First-principles data

CuCaSrSb₂ [Cmc2₁, no. 36] / HSE06 / calculated VBM–CBM gap: 0.0 eV
SnAg₂YS₄ [I4̄m2, no. 119] / r²SCAN / calculated VBM–CBM gap: 0.0 eV
C9H12N2O2S [P21] / HSE06 / calculated VBM–CBM gap: 5.2 eV
AgAlBrCl3 [P1] / HSE06 / calculated VBM–CBM gap: 4.9 eV
Sn₂SrSe₃ [Pmc2₁, no. 26] / HSE06 / calculated VBM–CBM gap: 0.7 eV
AgPd₃Mg [C2/c, no. 15] / r²SCAN / calculated VBM–CBM gap: 0.0 eV
TcCuO₄ [Cmcm, no. 63] / r²SCAN / calculated VBM–CBM gap: 0.5 eV
CuSeO₄ [C222₁, no. 20] / r²SCAN / calculated VBM–CBM gap: 1.2 eV
Al₂Mn₂Ca₄O₁₁ [Fmmm, no. 69] / HSE06 / calculated VBM–CBM gap: 1.1 eV
Er₅Si₃ [P6₃/mcm, no. 193] / r²SCAN (remark: 4f levels left out) / calculated VBM–CBM gap: 0.0 eV
PuInCdCl₆ [P3̄1c, no. 163] / HSE06 / calculated VBM–CBM gap: 3.1 eV
IrNbMg₂ [F4̄3m, no. 216] / r²SCAN / calculated VBM–CBM gap: 0.6 eV